Relaxed structures from a DFT study of interstitial Cu near the interface of amorphous Al2O3 on amorphous InGaZn4O7

They can include metastable forms and reference structures, such as a clean host or a free molecule. Learned potentials proposed many of the starting structures, and made any amorphous part.

A periodic cell (Al52CuGa11In11O155Zn44, net moment 1 μB), relaxed in HSE06:
274
Lattice="11 0 0 0 11 0 0 0 25.5228" pbc="T T T"
Zn 3.537 4.34 0.033
O 5.48 3.817 0.147
Zn 0.57 1.328 0.177
O 8.587 7.746 0.181
Al 10.707 4.55 0.317
Zn 2.226 6.983 0.404
Zn 5.105 8.628 0.4
Ga 6.645 0.481 0.502
Zn 10.532 7.87 0.453
O 7.026 9.715 0.569
In 7.602 5.81 0.692
O 3.21 8.843 0.765
Zn 8.611 2.292 1.404
O 3.002 5.583 1.398
O 6.022 7.193 1.424
O 3.927 1.853 1.641
O 10.43 1.538 1.785
O 7.75 3.973 2.038
O 6.863 1.357 2.092
O 10.886 4.44 2.093
O 0.892 7.574 2.078
In 7.757 8.434 2.126
In 5.7 3.184 2.261
Zn 4.465 6.498 2.37
O 8.663 6.558 2.537
Zn 1.374 5.651 2.569
Zn 2.381 8.895 2.611
Zn 10.692 10.884 2.754
Ga 3.059 0.964 3.019
O 9.55 9.326 2.952
O 1.676 10.683 2.989
Zn 0.328 2.766 3.154
O 4.861 4.86 3.305
Zn 10.518 7.674 3.531
In 8.922 4.796 3.634
O 3.806 7.906 3.6
O 6.978 9.59 3.633
O 4.405 0.003 3.802
O 2.175 2.431 3.784
Zn 6.325 0.644 3.85
O 5.536 2.524 4.352
O 1.949 5.463 4.443
Zn 5.29 8.954 4.412
Ga 8.661 10.008 4.605
O 10.188 3.371 4.68
In 3.423 3.849 4.66
O 10.283 0.163 4.751
Zn 5.76 5.718 4.817
O 0.95 8.407 4.839
O 9.946 6.33 5.007
Zn 2.618 7.295 5.061
Zn 1.063 10.367 5.067
O 7.689 0.437 5.345
O 7.576 5.004 5.274
O 6.365 7.376 5.523
Zn 4.263 0.499 5.686
In 0.366 4.831 5.736
O 8.927 8.658 5.84
Zn 9.426 1.586 5.89
Ga 8.14 6.861 5.886
O 4.656 4.648 6.081
O 2.403 0.228 6.166
In 6.447 3.232 6.173
O 5.082 9.755 6.176
In 10.784 7.979 6.569
O 1.827 3.597 6.655
O 3.251 7.729 6.83
Zn 6.628 10.828 6.887
O 5.369 1.474 6.996
Zn 1.518 1.676 6.993
O 8.188 2.463 7.149
Zn 5.299 8.112 7.165
O 0.563 6.185 7.412
Zn 2.79 9.609 7.391
O 10.703 1.484 7.576
O 0.79 9.416 7.587
O 8.692 6.86 7.721
Zn 4.684 5.134 7.96
O 6.252 4.054 8.206
Zn 2.314 6.826 8.235
Zn 4.239 1.219 8.546
Zn 9.708 2.874 8.532
Ga 1.972 3.862 8.507
O 5.594 6.785 8.512
O 6.766 9.729 8.458
Zn 0.024 10.843 8.599
Zn 7.016 2.373 8.783
Zn 7.312 5.633 8.801
O 2.56 2.145 8.875
Zn 10.257 5.734 8.92
O 3.834 10.334 8.888
In 8.294 8.512 9.03
O 3.118 5.142 9.115
O 0.417 4.024 9.445
O 8.802 4.477 9.357
O 9.477 10.113 9.67
O 5.683 1.459 9.913
O 2.421 7.704 9.902
O 8.583 2.051 10.11
Zn 5.678 10.284 10.067
O 1.14 10.994 10.237
O 10.49 7.114 10.267
O 7.524 7.126 10.378
Zn 5.517 7.308 10.364
In 2.824 9.648 10.618
Ga 8.528 0.347 10.776
In 2.124 1.735 10.924
Ga 8.432 3.711 11.099
Ga 1.114 7.262 11.075
Zn 3.462 5.153 11.191
O 4.738 8.878 11.203
Zn 10.769 9.923 11.288
Ga 5.395 2.539 11.351
O 6.624 3.926 11.399
Zn 0.376 4.431 11.397
O 7.105 10.469 11.402
O 3.691 3.232 11.496
Zn 8.984 6.967 11.648
O 3.483 0.373 11.725
O 9.573 4.981 11.869
O 4.929 6.182 11.948
O 1.188 8.829 12.026
O 0.669 2.641 12.127
O 1.696 5.786 12.113
O 9.741 0.314 12.169
O 9.318 8.625 12.627
Zn 6.461 5.348 12.783
O 8.518 2.69 12.942
Zn 4.681 7.916 12.907
Ga 10.168 1.857 13.007
Zn 7.706 9.609 13.007
O 5.617 1.714 13.123
Al 4.091 0.657 13.317
Zn 10.922 8.661 13.646
O 7.955 6.259 13.681
Zn 9.642 5.37 13.809
Al 1.965 6.11 14.042
O 2.987 7.625 13.953
Ga 7.126 2.452 14.108
Zn 1.492 2.832 14.093
Zn 4.302 3.289 14.052
O 6.22 8.331 14.14
O 3.09 1.748 14.166
O 4.196 10.127 14.214
O 2.809 4.521 14.276
O 0.246 6.838 14.292
O 6.195 4.093 14.368
O 10.828 4.092 14.432
O 10.988 1.502 14.55
O 1.102 9.876 14.626
O 7.175 10.612 14.624
Al 2.708 9.214 14.739
Al 7.484 7.347 15.003
Al 5.692 9.825 15.239
Al 0.281 0.145 15.541
O 7.77 1.878 15.787
Cu 4.339 7.506 15.854
O 8.873 7.924 15.924
Al 8.07 0.16 15.999
O 1.818 5.953 16.02
O 9.688 10.475 15.982
Al 10.847 3.88 16.136
Al 5.94 4.723 16.089
Al 0.257 6.739 16.084
O 4.602 3.237 16.166
Al 2.918 4.414 16.172
O 4.336 5.625 16.243
O 6.676 6.4 16.236
O 1.529 3.239 16.311
O 3.063 8.92 16.411
O 5.333 0.184 16.552
O 10.152 5.512 16.68
O 6.118 8.846 16.706
O 0.924 0.544 17.045
O 7.454 4.198 16.982
O 0.352 8.251 17.018
Al 9.727 9.001 16.965
Al 4.857 1.787 17.133
O 9.868 2.985 17.23
Al 8.009 2.568 17.487
Al 1.649 1.98 17.567
Al 8.652 5.33 17.628
Al 1.962 8.723 17.747
O 7.703 10.869 17.728
Al 3.606 6.144 17.832
Al 6.431 7.408 17.844
O 3.314 1.513 17.975
Al 6.03 10.195 17.979
O 3.037 4.525 18.064
O 6.21 2.347 18.198
O 5.132 6.423 18.625
O 7.814 6.556 18.584
O 2.497 7.253 18.569
O 9.527 9.403 18.684
O 2.212 10.028 18.867
O 8.834 1.827 18.985
O 1.094 2.852 18.997
Al 10.219 3.023 19.107
O 6.005 8.762 19.097
Al 8.941 0.078 19.222
O 9.191 4.526 19.164
O 5.107 0.095 19.335
Al 3.344 0.314 19.28
Al 5.805 3.03 19.748
Al 2.506 4.051 19.689
O 1.136 5.312 20.035
O 6.525 4.603 20.145
Al 10.025 8.467 20.076
O 4.014 3.014 20.175
Al 8.209 5.59 20.201
O 0.752 8.385 20.156
O 10.685 0.237 20.273
Al 5.273 5.822 20.269
Al 2.013 6.978 20.318
Al 1.183 10.134 20.438
O 9.373 6.952 20.488
O 3.597 5.506 20.641
Al 5.08 8.563 20.591
O 7.791 10.767 20.556
O 2.472 0.381 20.814
Al 6.142 0.264 20.877
O 10.493 3.027 20.947
O 3.352 8.26 20.963
O 6.004 1.995 21.161
O 5.919 7.113 21.259
Al 0.49 4.413 21.392
O 9.53 9.15 21.644
Al 10.752 1.425 21.661
O 5.328 9.914 21.663
Al 4.397 2.541 21.886
O 2.122 3.784 21.926
O 8.365 5.545 22.051
O 1.846 6.621 22.119
Al 9.044 7.285 22.212
Al 8.445 10.463 22.233
O 0.959 10.05 22.372
O 9.247 1.112 22.52
Al 3.268 5.293 22.496
Al 2.367 0.286 22.601
Al 3.004 8.017 22.746
O 4.012 1.078 22.771
O 4.733 4.04 22.802
O 1.093 1.608 22.884
O 10.758 4.823 22.949
O 6.863 0.267 22.984
O 7.658 7.912 23.049
Al 6 7.188 23.146
O 4.231 6.765 23.151
O 10.462 7.476 23.272
O 7.551 3.354 23.398
Al 8.94 4.57 23.362
Al 10.645 9.28 23.393
Al 5.091 10.497 23.392
Al 7.903 1.632 23.54
O 3.281 9.788 23.458
Al 1.639 3.239 23.705
Al 0.836 6.333 23.653
O 9.002 9.929 23.895
Al 6.041 4.186 24.026
O 2.263 5.032 24.031
O 5.759 8.825 24.105
O 6.553 5.839 24.244
O 1.969 7.821 24.214
Al 7.737 8.879 24.575
O 3.028 2.706 24.673
O 0.403 3.141 25.044
Al 2.139 9.537 24.982
O 5.056 0.367 25.07
O 9.086 4.713 25.129
O 0.326 9.489 25.09
O 8.012 1.449 25.258
O 2.179 0.308 25.384
O 0.362 6.12 25.408
Al 3.628 1.33 25.506

A periodic cell (Al104CuGa22In22O310Zn88, charge +3), relaxed in HSE06:
547
Lattice="11 11 0 -11 11 0 0 0 25.5228" pbc="T T T"
Zn 3.557 4.372 0.039
Al -7.382 12.341 0.016
Al 3.62 12.353 0.037
Zn 3.576 15.394 0.041
Zn 0.555 1.337 0.173
O -2.444 7.757 0.164
Zn 0.56 12.352 0.175
O -5.495 14.861 0.152
O 5.525 14.899 0.165
O -2.436 18.759 0.174
Al -0.319 4.578 0.329
Al -0.31 15.598 0.34
Zn 2.244 17.965 0.343
Zn 2.238 6.968 0.363
Zn -0.489 7.903 0.422
Zn -5.909 8.634 0.358
Zn 5.096 8.647 0.387
Zn -0.477 18.906 0.421
Ga -4.357 11.493 0.484
Ga 6.651 11.501 0.502
O -4.005 9.725 0.565
O 7.004 9.73 0.572
In -3.43 5.827 0.656
In -3.416 16.83 0.662
O -7.799 8.832 0.756
O 3.203 8.842 0.771
O 2.996 5.605 1.418
O -4.979 7.2 1.413
O 6.025 7.205 1.425
Zn -2.377 13.302 1.387
Zn 8.622 13.307 1.4
O 3.002 16.614 1.423
O -7.047 12.866 1.672
O 3.968 12.868 1.693
O -0.563 1.56 1.817
O -0.562 12.571 1.82
O -3.221 14.988 2.043
O -3.222 3.994 2.056
O -0.135 4.47 2.115
O 0.875 7.6 2.092
In -3.253 8.452 2.102
In 7.757 8.455 2.112
O -4.12 12.36 2.086
O 6.877 12.376 2.098
O -0.131 15.49 2.126
O 0.879 18.597 2.079
In -5.271 14.186 2.234
In 5.73 14.21 2.256
Zn 4.464 6.524 2.36
Zn 4.471 17.525 2.367
Zn 1.358 5.695 2.556
O -2.311 6.604 2.56
Zn -8.626 8.89 2.597
Zn 2.368 8.899 2.596
Zn 1.379 16.702 2.573
O -2.315 17.598 2.562
Zn -0.304 10.905 2.759
Zn 10.712 10.899 2.77
O -1.461 9.362 2.943
O -9.313 10.684 3.024
O 1.684 10.694 3.03
Ga -7.934 11.96 3.024
Ga 3.074 11.97 3.043
O -1.452 20.358 2.951
Zn 0.342 2.789 3.151
Zn 0.352 13.798 3.156
O -6.112 15.866 3.268
O 4.888 15.888 3.309
Zn -0.515 7.688 3.519
Zn -0.502 18.685 3.504
In -2.05 4.828 3.628
O -7.196 7.91 3.615
O 3.803 7.919 3.606
O -4.035 9.569 3.64
O 6.978 9.6 3.63
In -2.03 15.815 3.615
O 2.187 2.439 3.797
O -6.584 11.003 3.807
O 4.412 11.01 3.845
Zn -4.668 11.625 3.822
Zn 6.326 11.66 3.844
O 2.193 13.444 3.808
O -5.462 13.527 4.344
O 1.964 5.457 4.43
Zn -5.719 8.951 4.427
Zn 5.288 8.978 4.389
O 5.543 13.55 4.353
O 1.966 16.457 4.452
In 3.465 3.863 4.588
Ga -2.345 9.996 4.593
Ga 8.664 10.013 4.595
In 3.464 14.862 4.626
O -0.78 3.395 4.694
O -0.764 14.409 4.692
Zn -5.227 5.734 4.833
O -0.715 11.16 4.77
O 10.299 11.163 4.774
Zn -5.198 16.694 4.774
O 0.963 19.387 4.826
O 0.937 8.403 4.856
O -1.024 6.315 5.031
Zn 2.606 7.302 5.043
O -1.025 17.328 5.031
Zn -9.928 10.344 5.098
Zn 1.071 10.362 5.061
Zn 2.636 18.293 5.076
O -3.405 5.017 5.276
O -3.326 11.41 5.345
O 7.698 11.448 5.331
O -3.392 15.994 5.259
O 6.384 7.354 5.481
O -4.625 7.376 5.571
In 0.397 4.842 5.732
Zn -6.711 11.515 5.674
Zn 4.269 11.462 5.73
O -2.056 8.636 5.809
In 0.398 15.841 5.753
O -2.064 19.649 5.818
Zn -1.569 1.578 5.888
Ga -2.849 6.857 5.908
Zn -1.567 12.529 5.924
Ga -2.844 17.856 5.871
O -6.339 15.646 6.041
In -4.53 14.212 6.146
O 4.655 15.649 6.087
O -5.97 9.735 6.196
O 5.122 9.724 6.197
O -8.57 11.248 6.164
O 2.399 11.214 6.192
In 6.453 14.236 6.17
In -0.209 18.958 6.541
In -0.219 7.963 6.583
O 1.81 3.607 6.692
O 1.811 14.589 6.694
O 3.239 7.704 6.825
Zn 1.53 1.693 6.95
Zn -4.379 10.78 6.878
Zn 6.66 10.818 6.878
O 3.264 18.68 6.861
O -5.603 12.451 7.002
O 5.38 12.47 6.999
Zn 1.521 12.667 7.019
Zn 5.265 8.021 7.072
O -2.792 13.455 7.123
O 8.204 13.467 7.14
Zn -5.65 8.115 7.22
Zn -8.146 9.589 7.341
O 0.569 6.163 7.428
Zn 2.786 9.59 7.4
O 0.544 17.186 7.447
O 0.822 20.424 7.497
O -0.269 1.494 7.574
O 0.804 9.361 7.638
O -0.284 12.445 7.607
O -2.262 6.879 7.739
O -2.299 17.861 7.715
Zn 4.686 5.091 7.924
Zn 4.694 16.14 7.97
Zn 2.308 6.812 8.246
O -4.75 15.01 8.165
O 6.269 15.055 8.193
Zn 2.306 17.829 8.277
O 5.636 6.745 8.444
O -4.225 9.638 8.423
Zn -1.274 2.867 8.521
Ga 1.984 3.84 8.537
O 6.928 9.853 8.501
Zn -6.763 12.17 8.529
Zn -1.29 13.852 8.526
Ga 1.986 14.855 8.538
Zn 0.09 21.832 8.537
O -5.373 6.762 8.551
Zn 0.056 10.809 8.646
Zn 4.251 12.238 8.554
Zn -3.671 16.585 8.743
Zn -3.656 5.623 8.812
Zn -4.005 13.328 8.763
Zn 7.025 13.379 8.777
O -7.133 10.285 8.876
O 3.848 10.345 8.868
O -8.401 13.139 8.916
O 2.576 13.146 8.932
Zn -0.707 5.723 8.976
Zn -0.761 16.735 8.985
O 3.153 5.119 9.115
In -2.666 8.503 9.099
In 8.329 8.483 9.053
O 3.126 16.151 9.137
O -2.21 15.451 9.338
O -2.168 4.455 9.352
O 0.404 15.036 9.415
O 0.452 4.024 9.494
O -1.464 10.077 9.703
O 9.577 10.076 9.652
O 2.443 7.671 9.919
O -5.328 12.369 9.905
O 5.718 12.441 9.917
O 2.254 18.757 9.929
Zn 5.708 10.303 10.012
O -2.435 13.002 10.045
Zn -5.259 10.232 10.065
O 8.64 13.021 10.086
O -9.782 10.982 10.188
O -0.472 7.078 10.337
Zn 5.545 7.251 10.288
O 1.182 10.959 10.279
O -3.415 7.09 10.417
Zn -5.417 7.27 10.41
O -3.476 18.124 10.386
O -0.652 18.114 10.387
In -8.106 9.606 10.605
In 2.836 9.635 10.588
Ga 8.536 11.3 10.639
Ga -2.392 11.338 10.804
In -8.825 12.704 10.962
In 2.187 12.685 10.998
Ga -2.521 3.675 11.099
Ga 1.155 7.238 11.121
O 4.778 8.866 11.065
Ga -2.567 14.617 11.08
Ga 1.012 18.248 11.145
Zn 3.502 5.105 11.16
O -6.225 8.84 11.22
Zn 3.49 16.115 11.229
Zn -0.109 21.041 11.229
O 7.167 10.4 11.349
O -4.394 14.82 11.32
Zn -0.171 9.925 11.419
O -3.805 10.392 11.364
Ga -5.588 13.403 11.373
Ga 5.456 13.475 11.4
O 6.675 14.877 11.393
Zn 0.441 15.362 11.369
Zn 0.431 4.373 11.456
O -7.269 14.183 11.588
O 3.761 14.191 11.553
Zn -1.975 6.959 11.73
O -7.579 11.268 11.815
O 3.537 11.29 11.79
O -1.373 15.83 11.827
Zn -2.134 17.865 11.757
O -1.374 4.916 11.882
O 4.954 6.166 11.912
O -6.03 6.149 11.957
O 0.654 2.539 12.127
O 1.777 5.755 12.147
O 1.296 8.781 12.11
O 1.706 16.761 12.071
O 0.942 19.781 12.136
O 9.631 11.159 12.206
O -1.168 11.4 12.152
O 0.761 13.634 12.163
Zn 4.713 7.994 12.711
O -1.568 8.662 12.651
Zn -4.579 16.178 12.724
Zn -4.494 5.319 12.772
O -2.462 2.603 12.93
O -2.547 13.56 12.889
Ga -0.836 1.757 13.017
Zn -6.259 7.868 12.978
Zn -3.241 9.601 13.023
Zn 7.989 9.988 13.007
O -5.418 12.542 13.102
O 5.697 12.603 13.135
Ga -0.794 12.94 13.115
Al -6.948 11.502 13.413
Al 4.148 11.558 13.39
O -2.051 19.365 13.378
O -3.023 17.058 13.495
O -2.965 6.25 13.631
Zn 0.002 8.591 13.723
Zn -1.359 5.234 13.829
Zn -1.308 16.186 13.758
Zn -0.113 19.551 13.775
Zn -6.761 14.208 13.928
O 2.995 18.56 13.851
Zn 4.325 14.286 14.027
Al 2.031 17.073 14.022
Al 2.034 6.031 14.071
O 3.34 7.424 14.137
O -4.629 8.368 14.094
Ga -3.905 13.256 14.078
Ga 7.147 13.448 14.129
Zn 1.584 13.685 14.143
Zn 1.457 2.673 14.201
O 6.081 8.183 14.213
O -7.904 12.66 14.231
O 3.22 12.686 14.244
O 2.741 15.436 14.23
O 2.78 4.441 14.326
O 0.36 6.743 14.309
O -4.874 14.924 14.283
O 6.218 15.075 14.326
O 0.223 17.632 14.283
O -6.788 9.99 14.355
O 4.206 10.023 14.357
O 0.226 12.222 14.408
O -0.446 14.681 14.413
O 0.051 1.235 14.468
O -0.235 3.907 14.459
O -3.787 10.713 14.601
Al -3.167 18.438 14.63
O 7.185 10.492 14.7
O 1.254 9.625 14.842
O 1.204 20.631 14.842
Al -8.172 8.926 14.945
Al -3.414 7.347 14.979
Al 2.862 8.982 15.005
Cu 5.037 6.95 15.064
Al -5.204 9.794 15.25
Al 5.699 9.824 15.375
Al -10.687 10.967 15.589
Al 0.374 11.002 15.568
O -4.431 17.364 15.722
O -1.943 7.864 15.832
O 7.797 12.836 15.775
O -3.218 12.914 15.792
O 9.673 10.31 15.956
O -1.285 10.449 15.973
Al 8.114 11.132 16.035
Al -2.876 11.203 16.011
Al -5.046 15.57 15.994
Al 5.925 15.798 16.042
O 4.378 16.689 16.001
O 1.917 17.019 15.996
O 4.395 5.662 16.103
O 1.907 6.007 16.1
Al 0.26 6.739 16.116
O 4.613 14.246 16.133
Al -0.195 14.741 16.121
Al 3.014 15.416 16.138
Al 0.298 17.663 16.1
O -2.127 18.66 16.06
Al -0.19 3.848 16.18
Al 2.943 4.34 16.199
O -4.177 6.403 16.224
O -6.423 14.245 16.183
O 1.51 3.217 16.32
O 1.53 14.24 16.254
O -7.839 8.424 16.585
O 3.175 8.44 16.635
O -5.663 11.187 16.559
O 5.319 11.19 16.599
O -0.767 16.387 16.648
O -0.848 5.482 16.663
O -4.619 8.927 16.689
O 6.154 8.861 16.793
O -3.565 4.175 16.928
O -3.514 15.276 16.893
Al -1.27 8.985 16.978
Al -1.312 19.875 17.011
O 0.349 8.238 17.086
O -10.161 11.53 17.084
O 0.947 11.525 17.06
Al 4.848 12.825 17.132
O 0.319 19.164 17.062
O -1.146 2.923 17.245
Al -6.16 12.779 17.154
O -1.149 13.889 17.258
Al 3.501 17.483 17.386
Al 3.405 6.449 17.522
Al 1.64 12.993 17.536
Al -3.008 13.591 17.516
Al 7.981 13.569 17.513
Al 1.588 1.956 17.589
Al -2.44 5.388 17.561
Al -2.305 16.389 17.574
O -3.266 11.027 17.743
Al -4.59 7.473 17.786
O 7.709 10.937 17.753
Al 1.915 19.646 17.839
Al 1.91 8.703 17.891
O 3.09 15.71 17.924
O 3.101 4.702 17.973
Al 6.37 7.587 18.009
Al -4.912 10.259 17.981
O -7.728 12.517 17.952
O 3.303 12.55 17.957
Al 6.04 10.292 18.061
O -4.81 13.445 18.169
O 6.188 13.368 18.207
O -5.989 6.573 18.422
O -3.275 17.574 18.45
O 4.973 6.613 18.479
O -3.232 6.612 18.568
O 2.401 18.175 18.611
O 2.355 7.217 18.669
O -1.521 9.448 18.672
O -1.52 20.418 18.683
O -8.783 10.03 18.841
O 2.244 10.072 18.889
O 1.093 13.936 18.916
O 1.087 2.941 18.956
O 8.8 12.873 19.043
Al -0.819 3.078 19.118
O -1.864 4.569 19.11
O -5.047 8.836 19.063
O -2.222 12.926 19.09
Al -0.786 14.067 19.124
O -1.827 15.59 19.122
O 6.019 8.882 19.209
Al -2.063 11.16 19.248
Al 8.942 11.123 19.256
O -5.886 11.192 19.309
Al -7.659 11.322 19.266
Al 3.33 11.402 19.309
O 5.087 11.176 19.376
Al 2.521 15.185 19.481
Al 2.503 4.173 19.554
Al -5.251 14.109 19.728
Al 5.74 14.1 19.738
O -4.559 4.7 20.045
O 1.111 5.301 20.076
Al -5.817 5.938 20.061
Al 5.153 5.933 20.12
Al -1.01 8.524 20.069
O -7.042 14.104 20.116
O 3.937 14.091 20.105
O -4.561 15.719 20.051
O 1.136 16.276 20.068
O 0.717 19.393 20.142
Al -1.006 19.51 20.085
Al -2.838 5.64 20.161
O 0.719 8.445 20.155
Al -2.859 16.608 20.169
O 10.669 11.244 20.266
O -0.336 11.271 20.263
Al 2.033 17.942 20.327
Al 1.972 6.974 20.374
Al -9.821 10.131 20.431
O -1.804 18.049 20.428
O -1.667 7.006 20.461
Al 1.168 10.177 20.453
O 3.538 5.566 20.646
Al -5.964 8.635 20.564
O -3.241 10.808 20.555
O 7.757 10.82 20.575
O 3.567 16.571 20.622
Al 5.017 8.651 20.652
O -8.554 11.409 20.787
O 2.421 11.466 20.826
O -0.496 3.027 20.948
Al -4.882 11.351 20.881
Al 6.118 11.367 20.943
O -0.457 14.024 20.947
O -7.695 8.326 20.961
O 3.294 8.329 21.005
O -5.066 13.084 21.145
O 5.835 7.149 21.215
O -5.144 7.157 21.173
O 5.899 13.093 21.174
Al 0.531 4.37 21.428
Al 0.593 15.345 21.431
O -1.481 9.194 21.65
O -5.718 9.989 21.638
Al -0.256 1.424 21.67
O 5.271 10.005 21.697
Al -0.254 12.427 21.688
O -1.48 20.188 21.659
Al -6.711 13.623 21.854
Al 4.231 13.646 21.863
O 2.157 3.776 22.023
O -2.639 5.562 22.02
O 2.21 14.747 22.049
O -2.605 16.535 22.018
O 1.837 17.626 22.127
O 1.814 6.642 22.156
Al -1.974 7.306 22.187
Al -2.594 10.487 22.227
Al 8.417 10.495 22.239
Al -1.999 18.295 22.187
O -10.052 10.066 22.353
O 0.927 10.104 22.374
Al 3.26 5.327 22.523
O -1.772 12.131 22.521
O 9.24 12.129 22.534
Al 3.29 16.338 22.508
Al -8.649 11.316 22.576
Al 2.336 11.34 22.616
Al -8.026 8.065 22.734
Al 2.963 8.065 22.774
O -7.032 12.141 22.755
O 3.952 12.157 22.794
O -6.29 15.084 22.813
O 4.711 15.093 22.821
O 1.071 1.614 22.919
O -0.24 4.829 22.963
O -3.372 7.945 22.995
O 7.617 7.922 23.021
O -4.173 11.327 22.962
O 6.833 11.338 22.974
O 1.053 12.635 22.963
O -0.198 15.795 22.964
O -6.786 6.831 23.145
Al -5.023 7.217 23.071
Al 5.96 7.211 23.119
O 4.196 6.818 23.173
O -0.57 18.477 23.244
Al -2.066 4.601 23.344
O -0.573 7.502 23.279
Al -2.03 15.574 23.344
Al -0.394 9.318 23.384
Al -5.938 10.554 23.373
Al 5.046 10.569 23.412
O -3.445 14.385 23.395
O 7.551 14.389 23.396
Al -0.386 20.295 23.363
O -7.745 9.844 23.47
O 3.239 9.848 23.497
Al -3.111 12.663 23.533
Al 7.898 12.672 23.543
Al 0.82 17.353 23.643
Al 0.798 6.354 23.663
Al 1.637 3.26 23.758
Al 1.643 14.284 23.784
O 8.959 9.94 23.895
O -2.047 9.953 23.895
Al -4.96 15.212 24.005
Al 6.041 15.225 23.999
O 2.261 5.08 24.085
O -5.248 8.869 24.074
O 5.743 8.866 24.097
O 2.282 16.098 24.084
O -4.457 5.885 24.203
O 1.921 7.87 24.23
O -4.472 16.872 24.227
O 1.933 18.867 24.198
Al -3.306 8.886 24.546
Al 7.698 8.886 24.558
O -7.99 13.727 24.736
O 3.012 13.744 24.77
Al -8.883 9.565 24.988
Al 2.11 9.575 25.013
O 0.384 3.161 25.081
O -1.932 4.742 25.124
O 0.29 9.544 25.091
O -5.953 11.407 25.064
O 5.048 11.411 25.091
O 0.397 14.181 25.111
O -1.92 15.745 25.121
O 0.296 20.53 25.069
O -2.992 12.47 25.253
O 8.014 12.474 25.262
O 0.337 6.148 25.427
O 0.345 17.159 25.41
O -8.828 11.315 25.483
O 2.175 11.325 25.501
